DFT results

Crystal	Symmetry	System	Functional	Result	experiment
PbFCl-type TbOCl(001) slab	-	terminated by Cl over Tb	DFT-r2SCAN	outer atoms move out from slab middle (Cl) 0.09 Å	-
chalcopyrite CdSiSb₂	-	hydrogen interstitial defect, in the growth regime where the defect forms most readily	r2SCAN+rVV10 with HSE06 band edges	formation energy with Fermi level at valence band top (charge +1) 1.34 eV; formation energy with Fermi level at valence band top (charge -1) 1.89 eV	-
zinc-blende GaAs	-	lead replacing gallium	r2SCAN with HSE06 band edges	transition level above valence band (+1/0) 1.18 eV; transition level below conduction band (+1/0) 0.17 eV	GaAs (F-43m): defect level below the conduction band = 0.00577 eV (for Pb, donor)
RbSbO₂(010) slab	C2/c	terminated by Rb over Sb	DFT-r2SCAN	outer atoms move out from slab middle (Rb) -0.07 Å	-